First-principles data

Co on Ti's site in anatase TiO2 (I41/amd) (charge -1, spin 2, about Cs symmetry, nucleus: Ti with 6 O at 1.87 to 2.00 Å, 3.78 Å from the atom with the most spin) was studied in PBEsol on HSE06 geometries (remark: not checked against measurements), where its ⁴⁷Ti quadrupolar coupling constant equals -10.2 MHz.